Ba₂SrAu₃O₆ (space group C2/m)
functional: r2SCAN
average nearest-neighbor distance around Ba (CN = 6): 2.669 Å
average nearest-neighbor distance around Sr (CN = 6): 2.518 Å

Ba₃Sr₃O₂S₄ (space group Cm)
functional: HSE06
average nearest-neighbor distance around Ba (CN = 6): 3.016 Å
average nearest-neighbor distance around Sr (CN = 6): 2.956 Å